Calculated properties

[r²SCAN] Gd2CrN2H2 (space group I4/mmm): cell volume per atom = 11.5 A^3/atom